First-principles data

r2SCAN+rVV10 run on Sb-doped tetragonal (P42/nmc) HfO2 with Sb on 18.8% of cation sites and compensating vacancies on 4.69% of O sites, fully relaxed, single Hf26Sb6O61 SQS (remark: the tetragonal cell is distorted, and is tetragonal only on average) finished: average Bader charge per Sb atom = 2.00 e, average Bader charge per Hf atom = 2.73 e, average Bader charge per O atom = -1.36 e